r2SCAN+U gives GaCrCl2F (space group P4/mmm) an energy separation to the next valence band of the same spin of 0.89 eV.